{"compound": "CuNiO2", "space_group": "Pmmm, orthorhombic", "measured": "CuNiO2 (phase not stated): band gap = 2.4 eV (sol-gel film on p-Si)", "method": "DFT-LDA", "computed electronic band gap [eV]": 0.00}
{"compound": "NiZnSn2", "space_group": "P-3m1, trigonal", "system": "at p = 2.5 GPa", "method": "GGA-PBEsol", "atomic volume [Å3/atom]": 18.2}
{"compound": "TbFe2SiC", "space_group": "Cmcm, orthorhombic", "method": "GGA-PBE", "formation energy [eV/atom]": -0.53}
{"compound": "Cu3Sn", "space_group": "P6_3/mmc, hexagonal", "measured": "Cu3Sn (phase not stated): density = 8.9 g/cm³ (298 K)", "method": "GGA-PBEsol", "density ρ [g/cm3]": 9.251, "average nearest-neighbor distance ⟨dNN⟩ [Å]": 2.602, "lattice parameter a [Å]": 5.509, "c-axis length [Å]": 4.226, "average distance from the Cu site to its 12 nearest neighbors [Å]": 2.690}
{"compound": "AgPO3", "space_group": "Fd-3m, cubic", "method": "r²SCAN+D3(BJ)", "electron band mass [m₀]": 0.33}
{"compound": "Ta3SbO10", "space_group": "Pmm2, orthorhombic", "method": "GGA-PBE", "computed electronic band gap [eV]": 1.36}
{"compound": "In6P3As2Sb", "space_group": "P-4m2", "system": "+3% shear strain between [100] and [001]", "method": "GFN1-xTB (tight binding)", "elastic strain energy [meV atom⁻¹]": -1.479, "tangential stress [GPa]": 0.308}
{"compound": "NaPd3", "space_group": "I4/mmm", "system": "+2% biaxial strain in the (001) plane", "method": "GGA-PBEsol", "electronic DOS in a window of about ±0.2 eV centered on the Fermi energy [states/eV per atom]": 1.252, "mean carrier speed at the Fermi energy [10⁵ m/s]": 1.876, "elastic strain energy [meV atom⁻¹]": 4.347, "average in-plane normal stress (+ tensile, − compressive) [GPa]": 1.911}
{"compound": "Ti2N2O", "space_group": "Cc", "method": "revTPSS", "computed minimum direct energy gap [eV]": 1.470}
{"compound": "Ga4Al3P7", "space_group": "R3m, rhombohedral", "system": "(0001) plane strained biaxially by +2%", "method": "GGA-PBE", "atomic volume [Å3/atom]": 21.5}
{"compound": "NaAu2", "space_group": "Fd-3m, cubic", "system": "(001) plane strained biaxially by -1%", "method": "DFT-LDA", "total density of states (TDOS) at EF [states/eV per atom]": 0.222, "elastic strain energy [meV atom⁻¹]": 1.476, "average in-plane normal stress (+ tensile, − compressive) [GPa]": -1.218}
{"compound": "NbMoCSi", "space_group": "Pmm2, orthorhombic", "method": "GGA-PBEsol", "atomic volume [Å3/atom]": 13.3}